First-principles data

gallium arsenide (GaAs), substitutional zinc on the gallium site next to the arsenic vacancy (Zn_Ga–V_As), charge -1, spin 1/2, about Cs symmetry, nucleus: As with 4 Ga at 2.45 to 2.49 Å, 2.49 Å from the atom with the most spin | DD-PBE0 on HSE06 geometries (remark: this charge is never the stable one) | arsenic-75 quadrupolar coupling constant CQ: 24.5 MHz | ∫(ρ↑ − ρ↓) dV over the atom's Voronoi cell: 0.054 electrons
alpha-quartz SiO2 in P3221, As on Si's site next to Zr on Si's site, charge 0, spin 1/2, about C1 symmetry, nucleus: As with 4 O at 1.72 to 1.86 Å, part of the defect and with the most spin | DD-PBE0 on HSE06 geometries (remark: this charge is never the stable one) | arsenic-75 quadrupolar coupling constant CQ: -117 MHz | ∫(ρ↑ − ρ↓) dV over the atom's Voronoi cell: 0.449 electrons
C in Fd-3m, As on C's site next to Be on C's site, charge 0, spin 1/2, about C3v symmetry, nucleus: As with 3 C at 1.80 Å and 1 Be at 1.89 Å, part of the defect and with the most spin | r2SCAN on HSE06 geometries | arsenic-75 quadrupolar coupling constant CQ: -84.6 MHz | ∫(ρ↑ − ρ↓) dV over the atom's Voronoi cell: 0.219 electrons
gallium nitride (GaN), substitutional arsenic on the nitrogen site next to substitutional manganese on the gallium site (As_N–Mn_Ga), charge -1, spin 5/2, about C3v symmetry, nucleus: As with 3 Ga at 2.25 Å and 1 Mn at 2.35 Å, part of the defect, 2.35 Å from the atom with the most spin | DD-PBE0 on HSE06 geometries | arsenic-75 quadrupolar coupling constant CQ: -43.3 MHz | ∫(ρ↑ − ρ↓) dV over the atom's Voronoi cell: 0.055 electrons